Computed values

Crystal, Symmetry, Method, Remark, ΔH_f [eV atom⁻¹]
HfN₄Y₃, "Cmmm, orthorhombic", MS-PBEl, -, -1.7
Au8Ba2Bi3As, Pm, r2SCAN, doubtful: it includes the strain energy of another functional's geometry, -0.3
NbMoTi6, P4/mmm, r2SCAN+rVV10, -, 0.1
Zr3Bi2Sb, Cmcm, PBEsol, -, -0.6
GaPRb, "C2/m, monoclinic", PBEsol, -, -0.4
PTeU, "I4/mmm, tetragonal", PBEsol, -, -0.7
Ga2Sb2Se3Te3, P2/m, LDA, -, -0.2
GaGeY, "P6₃/mmc, hexagonal", AM05, doubtful: it includes the strain energy of another functional's geometry, -0.7
Ta3Fe2Au, P4/mmm, PBEsol, -, -0.1
Nb₇Ru, "I4/mmm, tetragonal", r2SCAN-L, -, -0.1
AsCuSe₄, "I-4, tetragonal", MS-B86bl, doubtful: it includes the strain energy of another functional's geometry, 0.2
FeNb₂Ni₉, "P4/mmm, tetragonal", r2SCAN, -, -0.2
TiCo4Ge3, I4/mmm, BEEF-vdW, -, -0.2
Al₅Co₂CuNiRu, "Amm2, orthorhombic", SOGGA, doubtful: it includes the strain energy of another functional's geometry, -0.6
platinum carbide (PtC), "R-3m, rhombohedral", RPA@r2SCAN, -, 1.2
Ge₂Se₃Sn₄Te₃, "P2/m, monoclinic", PBEsol, -, -0.3